PBE0-D3(BJ)/SMD//B3LYP-D4 with no outer waters gives the aqueous conversion of [Cu(OH)(H2O)5]²⁺ (octahedral, triplet) to [Cu(OH)(H2O)5]²⁺ (octahedral, singlet) (remark: not checked against measurements; a ligand is largely a radical, so the oxidation state is only formal) a standard Gibbs energy change (ΔG°, 25 °C) of 59.2 kJ/mol.

ωB97M-V/SMD//B3LYP-D4 with no outer waters gives the aqueous conversion of [FeCl3(H2O)2]⁻ (trigonal bipyramidal, quintet) to [FeCl3(H2O)]⁻ (tetrahedral, quintet) (balanced by liquid water) (remark: not checked against measurements) a standard Gibbs energy change (ΔG°, 25 °C) of -4.0 kJ/mol.

PBE0-D3(BJ)/SMD//B3LYP-D4 with no outer waters gives the aqueous conversion of [WO2F2(OH)(H2O)]⁻ (distorted octahedral, singlet) to [WO2F2(OH)]⁻ (trigonal bipyramidal, singlet) (balanced by liquid water) (remark: not checked against measurements) a standard Gibbs energy change (ΔG°, 25 °C) of -1.5 kJ/mol.

r²SCAN-D4/SMD//B3LYP-D4 with no outer waters predicts that the aqueous conversion of [Al(C10H12N2O8)]⁻ (distorted octahedral, singlet, ligand bound by 2 amine N and 4 carboxyl O) to [Al(C10H12N2O8)(H2O)]⁻ (octahedral, singlet, ligand bound by 2 amine N and 3 carboxyl O) (balanced by liquid water; ligand, in any protonation state: ethylenediaminetetraacetate) (remark: not checked against measurements) has a standard Gibbs energy change (ΔG°, 25 °C) of 15.2 kJ/mol.

r²SCAN-D4/SMD//B3LYP-D4 with no outer waters gives the aqueous conversion of [Ti(C2O4)(OH)(H2O)3]⁺ (distorted octahedral, singlet, ligand bound by 2 carboxyl O) to [Ti(C2O4)(OH)(H2O)4]⁺ (pentagonal bipyramidal, singlet, ligand bound by 2 carboxyl O) (balanced by liquid water; ligand, in any protonation state: oxalate) (remark: not checked against measurements) a standard Gibbs energy change (ΔG°, 25 °C) of 10.0 kJ/mol.

LC-ωPBE-D3(BJ)/SMD//B3LYP-D4 with no outer waters predicts that the aqueous conversion of [In(CN)(H2O)6]²⁺ (pentagonal bipyramidal, singlet, ligand bound by 1 C) to [In(CN)(H2O)5]²⁺ (octahedral, singlet, ligand bound by 1 C) (balanced by liquid water; ligand, in any protonation state: cyanide) (remark: not checked against measurements) has a standard Gibbs energy change (ΔG°, 25 °C) of -24.6 kJ/mol.

r²SCAN-D4/SMD//B3LYP-D4 with no outer waters gives the aqueous conversion of [Ru(C2H6NO)(H2O)4]²⁺ (octahedral, doublet, ligand bound by 1 alcohol O and 1 amine N) to [Ru(C2H7NO)(OH)(H2O)4]²⁺ (octahedral, doublet, ligand bound by 1 amine N, protonated at alcohol O) (balanced by liquid water; ligand, in any protonation state: ethanolamine) (remark: not checked against measurements) a standard Gibbs energy change (ΔG°, 25 °C) of 25.9 kJ/mol.

ωB97M-V/SMD//B3LYP-D4 with no outer waters gives the aqueous conversion of [Fe(C2H3O2)(H2O)5]²⁺ (octahedral, sextet, ligand bound by 1 carboxyl O) to [Fe(C2H4O2)(OH)(H2O)4]²⁺ (octahedral, sextet, ligand bound by 1 carboxyl O, protonated at carboxyl O) (balanced by liquid water; ligand, in any protonation state: acetate) (remark: not checked against measurements) a standard Gibbs energy change (ΔG°, 25 °C) of 0.2 kJ/mol.

r²SCAN-D4/SMD//B3LYP-D4 with no outer waters predicts that the aqueous conversion of [Mn(OH)(H2O)5]⁺ (octahedral, sextet) to [Mn(OH)(H2O)4]⁺ (trigonal bipyramidal, sextet) (balanced by liquid water) (remark: not checked against measurements) has a standard Gibbs energy change (ΔG°, 25 °C) of 6.9 kJ/mol.

ωB97M-V/SMD//B3LYP-D4 with no outer waters predicts that the aqueous conversion of [Cu(C3H5O3)(H2O)4]⁺ (octahedral, doublet, ligand bound by 1 alcohol OH and 1 carboxyl O, protonated at coordinated alcohol O) to [Cu(C3H5O3)(H2O)3]⁺ (square pyramidal, doublet, ligand bound by 1 alcohol OH and 1 carboxyl O, protonated at coordinated alcohol O) (balanced by liquid water; ligand, in any protonation state: L-lactate) (remark: not checked against measurements) has a standard Gibbs energy change (ΔG°, 25 °C) of 1.4 kJ/mol.

LC-ωPBE-D3(BJ)/SMD//B3LYP-D4 with no outer waters gives the aqueous conversion of [MoO2(C6H6O7)(OH)]⁻ (distorted octahedral, singlet, ligand bound by 1 alcohol O and 2 carboxyl O, protonated at carboxyl O ×2) to [MoO2(C6H6O7)(OH)(H2O)]⁻ (octahedral, singlet, ligand bound by 1 alcohol O and 1 carboxyl O, protonated at carboxyl O ×2) (balanced by liquid water; ligand, in any protonation state: citrate) (remark: not checked against measurements) a standard Gibbs energy change (ΔG°, 25 °C) of 10.7 kJ/mol.

PBE0-D3(BJ)/SMD//B3LYP-D4 with no outer waters gives the aqueous conversion of [Ce(C2H5NO2)(OH)(H2O)5]³⁺ (distorted dodecahedral, singlet, ligand bound by 2 carboxyl O, protonated at amine N) to [Ce(C2H5NO2)(OH)(H2O)6]³⁺ (tricapped trigonal prismatic, singlet, ligand bound by 2 carboxyl O, protonated at amine N) (balanced by liquid water; ligand, in any protonation state: glycinate) (remark: not checked against measurements) a standard Gibbs energy change (ΔG°, 25 °C) of 9.6 kJ/mol.